First-principles data

rev-vdW-DF2//r2SCAN+rVV10 gives NH2 adsorbed at the bare (001) face of monoclinic WO3 (molecular adsorbate, areal density 0.92 nm⁻²) (remark: not checked against measurements) an adsorption energy, defined as E(adsorbate/surface) − E(surface) − E(free adsorbate) of -1.22 eV.